Computed values

r2SCAN predicts that substitutional C next to substitutional N in diamond cubic Si (charge -1, C3v symmetry, atom: the defect's N, with 3 Si as neighbours) has an Einstein frequency along the stiffest axis (all other atoms fixed) of 622 cm⁻¹, a middle principal Einstein frequency of the atom with the rest of the lattice held fixed of 617 cm⁻¹ and an Einstein-oscillator wavenumber ν̃_E for one atom vibrating along its axis of smallest force constant in an otherwise rigid lattice of 336 cm⁻¹.

HSE06 at r2SCAN's lattice gives a substitutional S impurity at the O site in m-HfO2 (charge 0, at a 3-fold site of O, C1 symmetry, atom: the defect's S, with 3 Hf and 5 O as neighbours) an Einstein frequency along the stiffest axis (all other atoms fixed) of 520 cm⁻¹.